MoWSeTe3 (space group P3m1), neutral vacant Mo site, 24-site supercell, all Δμ = 0 relative to the elemental phases; PBE (remark: doubtful: it includes the strain energy of another functional's geometry); formation enthalpy: 3.63 eV